DFT results

crystal; symmetry; system; method; remark; result
RhIrZn6; Pmm2; -; r²SCAN; -; "EFG asymmetry (Rh) 0.27; electric field gradient Vzz at Ir -5.28 ×10²¹ V/m²; EFG asymmetry (Ir) 0.07; modulus of the iridium nuclear quadrupole coupling e²Qq/h 104 MHz; frequency of the uppermost Ir NQR line 52.1 MHz"
Na2CuP; Cmcm; -; r2SCAN shifted to the HSE06 gap; -; n(589 nm) 3.10
NaGaPo2; I4/mcm; -; r2SCAN+rVV10; -; "modulus of the gallium nuclear quadrupole coupling e²Qq/h 1.22 MHz; frequency of the uppermost Ga NQR line 0.611 MHz"
ScMg₃Cs₂F₁₂; R-3m, No. 166; -; r²SCAN; -; "magnon stiffness 238 meV Å²; exchange stiffness 0.33 pJ/m"
Ga₂Ba₄O; P2₁/m, No. 11; -; r2SCAN+rVV10; -; "E_above_hull 83 meV per atom; cohesive energy 3.58 eV atom⁻¹; D(EF) 0.66 per eV per atom; γ_bare 10.92 mJ/(mol K²)"
Cu₂YLaO₂S₂; P4mm, No. 99; electron transport; HSE06 + SOC; -; "thermopower at 900 K for a doping level of 1e+20 cm⁻³ -174 μV/K; thermopower at 900 K for a doping level of 1e+21 cm⁻³ -91 μV/K"
Al₃GaMn; Imma, No. 74; -; r2SCAN + SOC; -; "magnetocrystalline anisotropy K 0.25 MJ/m³; magnetocrystalline anisotropy energy 0.12 meV per magnetic atom"
Fe-Nb-B amorphous alloy (19 at.% Nb and 16 at.% B, balance Fe); -; -; r²SCAN; "a learned potential made the glass; the density missed its lab check"; "elastic modulus 132.909 GPa; mean coordination by solid-angle shells 12.229; mean bond length by solid-angle shells 2.576 Å"
Ta₄Sr₃O₁₂; Im-3, No. 204; -; r²SCAN; -; "Re(ε) at 633 nm 0.07; imaginary part of the dielectric constant at a wavelength of 633 nm 0.23"
AlAuLa; Imm2, No. 44; -; r²SCAN; -; "electric field gradient Vzz at Au 47.1 ×10²¹ V/m²; EFG asymmetry (Au) 0.14; modulus of the gold nuclear quadrupole coupling e²Qq/h 622 MHz; frequency of the uppermost Au NQR line 312 MHz"
Ga₂Ni₃Fe₃; Pmmm, No. 47; -; r2SCAN + SOC; -; "magnetocrystalline anisotropy K 0.16 MJ/m³; magnetocrystalline anisotropy energy 0.024 meV per magnetic atom"
IrCaSb; Pnma, No. 62; -; r²SCAN; -; "electric field gradient Vzz at Ir 18.7 ×10²¹ V/m²; EFG asymmetry (Ir) 0.18"
PbSb₂Po₄; R-3m, No. 166; -; r2SCAN+rVV10; -; enthalpy of formation -0.12 eV atom⁻¹
Os₂Rb₃Br₉; P6₃/mmc, No. 194; -; r2SCAN+rVV10; -; "electric field gradient Vzz at Os 28.2 ×10²¹ V/m²; EFG asymmetry (Os) 0.00; modulus of the osmium nuclear quadrupole coupling e²Qq/h 586 MHz; frequency of the uppermost Os NQR line 293 MHz"
YP₃O₉; C222₁, No. 20; -; r²SCAN; -; "square root of the per-axis mean-square displacement (MSD) of Y at 0 K 0.036 angstrom; square root of the per-axis mean-square displacement (MSD) of P at 0 K 0.041 angstrom; square root of the per-axis mean-square displacement (MSD) of O at 0 K 0.062 angstrom"
Zn₃PtBa₃; C2/m, No. 12; -; r²SCAN; -; "electric field gradient Vzz at Pt -15.6 ×10²¹ V/m²; EFG asymmetry (Pt) 0.96"